compound & space group & system & theory & remark & energy relative to the P-6m2 ordering with 30% unlike pairs [meV atom⁻¹] \\
\hline
Ga₂TeSe & P-6m2 & P-6m2 site ordering, fraction of unlike pairs = 5% & PET-OMat-S (machine-learned potential) & doubtful: it includes the strain energy of another functional's geometry & 1.140 \\
WSSe & P-6m2 & P-6m2 site ordering, fraction of unlike pairs = 5% & PBE+D3(BJ) & - & -0.956 \\